DFT results

| crystal | symmetry | theory | valence spin splitting [meV] | valence spin splitting coefficient α [eV Å] | conduction spin splitting [meV] | conduction spin splitting coefficient α [eV Å] |
|---|---|---|---|---|---|---|
| orthorhombic BaAu₂SiTe₄ | I222, #23 | r²SCAN with spin–orbit coupling | 28 | 0.52 | 3 | 0.13 |
| tetragonal ZnAu₂O₄ | I4₁/amd, #141 | r²SCAN with spin–orbit coupling | 0.00 | 0.00 | 0.00 | 0.00 |
| monoclinic K₃AsBr₆ | P2₁/c, #14 | r²SCAN with spin–orbit coupling | 0.00 | 0.00 | 0.00 | 0.00 |
| monoclinic BaZnV₂O₇ (barium zinc divanadate) | P2₁/c, #14 | r²SCAN with spin–orbit coupling | 0.00 | 0.00 | 0.00 | 0.00 |